Computed values

r2SCAN+rVV10 run on β-Ga₂O₃(010) surface without terminating groups, etch step *OH + *OH → *O + H2O(g) (H2O forming from OH and a neighbouring OH; once the site has reacted with 2 HF), cell area 1.37 nm² (remark: not checked against measurements; the initial surface may have a lower form; the surface is metastable, as it has a lower form) finished: reaction energy for infinitely separated products = 2.88 eV
HSE06 on r2SCAN geometries run on indium gallium oxide (amorphous, 1 In per 5 Ga), O atom (bonded to 3 Ga at 1.87 to 2.00 Å), pristine structure from quench run 3 (remark: such values missed their lab check; a learned potential made the glass) finished: electric quadrupole coupling constant C_Q of the O-17 nucleus = 5.29 MHz
r2SCAN ΔSCF run on diamond-cubic Ge (space group Fd-3m), S on Ge's site next to a vacancy of Ge, at the measured lattice, charge 0, atom: Ge with 1 S at 2.42 Å and 3 Ge at 2.45 to 2.48 Å, 2.4 Å from the defect (remark: such values missed their lab check; the ground state's spin is unsure; one k-point can split like atoms by about 0.3 eV) finished: Ge 2p core-level shift relative to the perfect crystal = 0.59 eV, initial-state contribution to the Ge 2p core-level shift relative to the perfect crystal = 0.53 eV, final-state contribution to the Ge 2p core-level shift relative to the perfect crystal = 0.06 eV
r2SCAN+rVV10//rev-vdW-DF2 run on O₂* splitting into 2 O* on Ru(101̄5) precovered with 2.4 Me-amd per nm², 1.69 nm² cell, Me-amd: N,N'-dimethylacetamidinate (remark: the same calculation in rev-vdW-DF2 missed its lab check on clean surfaces' barriers; any barrier to entering the layer is left out) finished: TS energy vs. gas-phase reactant = -2.48 eV
r2SCAN on HSE06 geometries run on ordered Hf₀.₅Zr₀.₅O₂ (space group Pc, no. 7), La(Hf)–F(O) center, polar orthorhombic phase, Hf and Zr in alternate (001) planes, charge +1, spin 1/2, on the O site with 1 Hf and 2 Zr at a mean 2.11 Å, about C1 symmetry, nucleus: O with 2 Hf at 2.03 to 2.15 Å and 1 Zr at 2.16 Å, 4.55 Å from the atom with the most spin (remark: a lower, rearranged state exists; in a test radical the isotropic part was over 25% off the all-electron value) finished: Fermi contact hyperfine coupling a_iso of ¹⁷O = -4.97 MHz, ¹⁷O anisotropic hfi parameter (A∥ − a)/2 = -5.14 MHz
HSE06+D3(BJ) run on an O dangling bond (backed by one Al and one H) with F in place of the O near the interface of amorphous Al2O3 on monolayer WSe2, 0.8 Å into the amorphous Al2O3 from interface 2 (remark: one site in one model; includes a wider rearrangement of the stack; its depth differs with its charge; not checked against measurements) finished: passivation reaction energy (negative if exothermic) exchanging atoms with F2 molecules and O2 molecules (Fermi level at mid-gap of monolayer WSe2) = -1.92 eV
hybrid DFT (HSE06) run on monoclinic ZrO2 (space group P21/c), N on O's site next to Ti on Zr's site, charge +2, spin 1/2, on the O site with 3 Zr at a mean 2.09 Å, about C1 symmetry, nucleus: O with 3 Zr at 2.05 to 2.14 Å, 2.83 Å from the atom with the most spin finished: Fermi contact hyperfine coupling a_iso of ¹⁷O = -5.02 MHz, ¹⁷O anisotropic hfi parameter (A∥ − a)/2 = -2.72 MHz, electric quadrupole interaction constant eQV_zz/h of O-17 = -0.83 MHz, EFG asymmetry (V_xx − V_yy)/V_zz = 0.35, N↑ − N↓ in the atom's Voronoi cell = 0.015 electrons, spin-up minus spin-down s occupation in the atom's PAW sphere = 0.001 electrons
DFT (r2SCAN) run on amorphous In-Ga-Zn oxide (In:Ga:Zn = 3:1:1), Ga atom (bonded to 4 O at 1.82 to 1.88 Å), defect-free, quenched sample 6 (remark: such values missed their lab check; a learned potential made the glass) finished: C_Q (e²qQ/h) of ⁷¹Ga = -10.8 MHz, electric-field-gradient (EFG) asymmetry η = 0.78
DFT (PBEsol) run on interstitial N in a stack of amorphous Ta2O5 between TiN(001) electrodes with 5.2 more O per nm², 0.8 Å from the electrode's outer plane at interface 1, 8.6×10¹³ per cm² (remark: one site in one model) finished: number of electrons transferred from the defect to the electrode (Bader) = -0.82, Bader effective charge of the N atom (negative = electrons gained) = -0.83 e
DFT (r2SCAN) run on amorphous In-Ga oxide (In:Ga = 1:1), In atom (bonded to 5 O; 3.93 Å from the defect) at an O vacancy with one H 4.3 Å away (charge -1; as H on metal; the missing O was bonded to 1 In and 2 Ga; the metals nearest to the vacant site are Ga at 1.6 Å, Ga at 1.7 Å, In at 1.8 Å, Ga at 2.7 Å and Ga at 4.2 Å) (remark: such values missed their lab check, which had only other elements; a learned potential made the glass; metals trap two of the electrons, and in HSE06 such forms are almost never as stable as charge +1; the sign means little, as η is near 1) finished: C_Q (e²qQ/h) of ¹¹⁵In = 190 MHz, electric-field-gradient (EFG) asymmetry η = 0.90
rev-vdW-DF2 run on TiBr4 adsorbed on Al-terminated γ-TiAl(110) precovered with 6.6 C2H5 per nm², 1.37 nm² cell (remark: this method missed its lab check on clean surfaces; the surface itself rearranges; the program warned about an electronic state; may include a further rebuilding of the surface; it binds differently on the clean surface) finished: change in adsorbate binding energy from the clean surface (positive = weakened, negative = strengthened) = 1.80 eV
hybrid DFT (HSE06) run on zinc-blende GaP (space group F-43m), Cd on Ga's site next to Mg on Ga's site, charge -1, spin 1/2, about Cs symmetry, nucleus: Cd with 4 P at 2.48 to 2.52 Å, part of the defect, 2.52 Å from the atom with the most spin finished: N↑ − N↓ in the atom's Voronoi cell = 0.043 electrons, spin-up minus spin-down s occupation in the atom's PAW sphere = -0.005 electrons, atomic p spin population ρ_p (PAW sphere) = 0.023 electrons, N_d↑ − N_d↓ in the atom's PAW sphere = 0.017 electrons, f-projected spin magnetization within the atom's PAW sphere = 0.001 electrons